monoclinic Sc₃HfAl₈ (Cm, #8), neutral Al vacancy defect (site 2 of 4), 36-atom cell / HSE06 hybrid DFT / density of states within about 0.4 eV of the Fermi energy: 0.440 states/eV per atom
hexagonal Zr₆FeSb₂ (P-62m, #189), substitutional Ti impurity at the Zr site (13-fold site), 5.56% Ti / r2SCAN meta-GGA / density of states within about 0.4 eV of the Fermi energy: 0.923 states/eV per atom
h-TiAl₂, substitutional Ru impurity at the Al site (site 1 of 3), 1 in 24 / r2SCAN+rVV10 / density of states within about 0.4 eV of the Fermi energy: 0.509 states/eV per atom
cubic Sr₂InSn (Fm-3m, #225), neutral Sr vacancy defect, 32-atom cell / r2SCAN+SOC / density of states within about 0.4 eV of the Fermi energy: 0.560 states/eV per atom
monoclinic RhAgTe₄ (P2/m, #10), neutral Te vacancy defect (4-fold site), 24-atom cell / r2SCAN meta-GGA / density of states within about 0.4 eV of the Fermi energy: 0.380 states/eV per atom
hexagonal Zr₅Ge₄ (P6₃/mcm, #193), neutral H interstitial, 36-atom cell / HSE06 hybrid DFT / density of states within about 0.4 eV of the Fermi energy: 0.350 states/eV per atom
rhombohedral BaAu₃Si (R3, #146) / HISS / density of states within about 0.4 eV of the Fermi energy: 0.293 states/eV per atom
tetragonal In₂CuGa (P4/mmm, #123) / r2SCAN meta-GGA / density of states within about 0.4 eV of the Fermi energy: 0.390 states/eV per atom
tetragonal BaPtN (P4₂/mmc, #131), neutral N vacancy defect, 24-atom cell / MGGAC / density of states within about 0.4 eV of the Fermi energy: 0.362 states/eV per atom
monoclinic Ti₃CuAl₂ (P2/m, #10), neutral Al vacancy defect (site 2 of 3), 24-atom cell / GGA-PBEsol / density of states within about 0.4 eV of the Fermi energy: 1.063 states/eV per atom
trigonal Sc₃GaCN (P-3m1, #164), substitutional W impurity at the Sc site (next to 3 C), 1 in 18 / GGA-PBEsol / density of states within about 0.4 eV of the Fermi energy: 0.460 states/eV per atom
tetragonal CaScSe₂ (P4/nmm, #129), neutral C interstitial, 32-atom cell / r2SCAN meta-GGA / density of states within about 0.4 eV of the Fermi energy: 0.308 states/eV per atom
hexagonal V₅CAs₃ (P6₃/mcm, #193) / GGA-PBEsol / density of states within about 0.4 eV of the Fermi energy: 0.860 states/eV per atom
hexagonal Mn₅Si₃ (P6₃/mcm, #193), substitutional Sb impurity at the Si site, 8.33% Sb / r2SCAN meta-GGA (remark: doubtful: the cells may be in different spin or electronic states, so their differences needn't come from the stated change) / density of states within about 0.4 eV of the Fermi energy: 0.429 states/eV per atom / total spin magnetic moment of the cell: 56.84 μ_B
tetragonal Hf₃Ge₂ (P4/mbm, #127), substitutional Ti impurity at the Ge site, 1 in 12 / optB86b-vdW / density of states within about 0.4 eV of the Fermi energy: 0.685 states/eV per atom
tetragonal CaCu₄Si₃ (P4/mmm, #123), neutral Cu vacancy defect, 32-atom cell / optB88-vdW / density of states within about 0.4 eV of the Fermi energy: 0.383 states/eV per atom
orthorhombic ZrMoSi (Pnma, #62) / r2SCAN+SOC / density of states within about 0.4 eV of the Fermi energy: 0.434 states/eV per atom
Sc5PtPd2 (Fmmm), neutral Sc-on-Pt antisite, 32-atom cell / GGA-PBEsol (remark: doubtful: it relaxed to a cell whose proportions differ from the given one's by over 8%) / density of states within about 0.4 eV of the Fermi energy: 1.151 states/eV per atom
monoclinic Zr₄Mo₄CN₇ (Pm, #6), neutral N self-interstitial, 32-atom cell / r2SCAN+rVV10 / density of states within about 0.4 eV of the Fermi energy: 0.331 states/eV per atom
monoclinic Mg₆InGa₅ (C2/m, #12) / DFT-LDA / density of states within about 0.4 eV of the Fermi energy: 0.341 states/eV per atom
orthorhombic Mo₅B₂P (Fmmm, #69), substitutional As impurity at the P site, 1 in 4 / GGA-PBEsol / density of states within about 0.4 eV of the Fermi energy: 0.648 states/eV per atom
monoclinic IrPt₃Ge₄ (Pm, #6), neutral Ir on the Pt site (site 2 of 3), 32-atom cell / DFT-LDA / density of states within about 0.4 eV of the Fermi energy: 0.278 states/eV per atom
monoclinic TiPt₃Si₃Ge (Pm, #6), neutral Si vacancy defect (next to 5 Pt, 2 Si and 1 Ti), 32-atom cell / r2SCAN meta-GGA / density of states within about 0.4 eV of the Fermi energy: 0.406 states/eV per atom
tetragonal U₂Ir₂Sn (P4/mbm, #127), substitutional In impurity at the Sn site, 25% In / HSE06 hybrid DFT / density of states within about 0.4 eV of the Fermi energy: 0.570 states/eV per atom / spin polarization near EF: 24.67 % / maximum local spin moment: 1.888 μ_B